Computed values

crystal & symmetry & case & experiment & functional & remark & result \\
\hline
Ni$_{3}$In$_{2}$Te$_{2}$ & R$\bar{3}$m, no. 166 & - & - & r2SCAN+rVV10 & - & DOS near E$_{F}$ (about ±0.2 eV) 0.508 states/eV per atom \\
ordered Ga$_{0.8}$Al$_{0.2}$P$_{0.8}$As$_{0.2}$ & Imm2, no. 44 & - & - & MACE-MPA-0 (machine-learned potential) & - & incompressibility 82 GPa \\
Ag$_{2}$Au & I4/mmm, no. 139 & at the lattice parameters of Pd$_{2}$Au & - & AM05 & - & DOS near E$_{F}$ (about ±0.2 eV) 0.266 states/eV per atom; ⟨v$_{F}$⟩ 11.94 10⁵ m/s \\
MgTiCu4In2 & P4/mmm & - & - & HSE06 & - & calculated energy gap 0.00 eV \\
Ag2ZnGeSe2S2 & C2 & - & - & TASK & - & effective mass of electrons 0.20 m₀ \\
aluminum monoxide (AlO) & Imm2, no. 44 & - & - & PET-OMAD-S (machine-learned potential) & - & average volume per atom 14.7 Å³ per atom \\
LiNbO3-type zinc metagermanate & R3c, no. 161 & +2% uniaxial strain parallel to [11$\bar{2}$0] & - & PBEsol & - & static k value 19.8 \\
TiV$_{3}$ & P4/nmm, no. 129 & - & - & WC & - & DOS near E$_{F}$ (about ±0.2 eV) 1.719 states/eV per atom \\
rhombohedral tungsten disulfide & - & under 1.5 GPa pressure & WS2 (3R, R3m) at ambient pressure: smallest direct gap = 2.06 eV (77 K, A exciton transition energy, exciton binding not added) & LDA & - & calculated minimum direct energy gap 1.866 eV \\
TcPd$_{2}$PtO$_{6}$ & Cmmm, no. 65 & - & - & PBEsol & without LO-TO splitting & highest-frequency Γ mode without LO–TO splitting 644 cm⁻¹ \\
Mg2GeO4 & I-42m & - & - & AM05 & - & frequency of the lowest Γ-point optical mode (negative values denote imaginary frequencies) 206.7 cm⁻¹ \\
T′-La2CuO4 & I4/mmm & -1.5% biaxial strain in the (100) plane & - & r2SCAN & - & frequency of the lowest Γ-point optical mode (negative values denote imaginary frequencies) 128.4 cm⁻¹ \\